Hf₃CN₂ [No. 15], oxygen dopant on a nitrogen site (ON) (site 1 of 2), sublattice concentration 1/12; DFT (PBE); density of states within about 0.4 eV of the Fermi level 0.240 states/eV per atom
BaSr3In2Ta2O12 [I4mm]; MACE-MPA-0 (machine-learned potential) (remark: doubtful: the cell and its end members may not have kept one structure); energy of mixing from Ba2InTaO6 and Sr2InTaO6 in the P4/mmm structure -0.267 meV/atom
LaCu2Ge2 [I4/mmm], (100) surface, 8.5 Å film; DFT (PBE); work function 3.91 eV
NiSi₂ (nickel disilicide) [No. 225], (111) surface, 6.2 Å thick layer; DFT (PBEsol); mean distance to the nearest neighbour 2.305 Å; distance between the film's outermost nuclei 4.388 Å; shortest distance between two atoms 2.303 Å